Calculated properties

We ran r²SCAN on SrZn(CO3)2 (No. 113) and found that its strain at the best match to Ge(001) that keeps its symmetry is 0.5 %.